First-principles data

When a (111)-stacked superlattice of perovskite-structured SrTiO₃ and SrSnO₃ (2 and 2 cation planes in turn, stress-free, space group Pc, pseudocubic axes a ≤ b ≤ c, single domain at 0 K and fixed strain) is calculated with PBEsol (remark: the same calculation in r2SCAN+rVV10 missed its lab check; omits the quantum motion that keeps real SrTiO3 non-polar), the mean static permittivity is 64.2, the static permittivity normal to the layers is 36.3, the static permittivity along a is 59.6, the static permittivity along b is 66.5 and the static permittivity along c is 66.5.